Sc6CN2 in C2/m, monoclinic, (100) slab, 20.6 Å thin film
functional: PET-OMAD-S (machine-learned potential)
surface energy: 1.09 J/m²

Y3Ru2Ge4 in C2/m, monoclinic, (010) slab, 6.4 Å thin film
functional: DFT-HSE06
remark: doubtful: the k-mesh, or the interpolation on it, may be too coarse
density of states within about 0.2 eV of the Fermi level: 0.398 states/eV per atom

Ba2CuTeO6 in C2/m, monoclinic, V_Ba⁰ (12-fold site), 40-atom host supercell
functional: r²SCAN+D3(BJ)-ATM
net spin moment of the cell: 4 μB
largest spin moment on one atom: 0.893 μB

MgAg2Sn in P4/mmm, tetragonal, Sn_Ag⁰, 32-atom host supercell
functional: DFT-PBEsol
density of states within about 0.4 eV of the Fermi level: 0.315 states/eV per atom

TaSnSSe3 in Pm, monoclinic, 2D form, 4-layer
functional: DFT (LDA)
remark: doubtful
work function: 5.49 eV

Hf2CrIn in P4/mmm, (110) surface, 9.2 Å film
functional: DFT-r2SCAN
density of states within about 0.2 eV of the Fermi level: 1.173 states/eV per atom

Fe2Pt2Pd5 in C2/m, (010) surface, 5.7 Å film
functional: HISS
remark: doubtful: the cells may be in different spin or electronic states, so their differences needn't come from the stated change
density of states within about 0.2 eV of the Fermi level: 0.311 states/eV per atom
spin polarisation near the Fermi level: -25.67 %
largest spin moment on one atom: 3.616 μB

MoIr3O8 in R-3
functional: DFT-r2SCAN
density of states within about 0.4 eV of the Fermi level: 0.357 states/eV per atom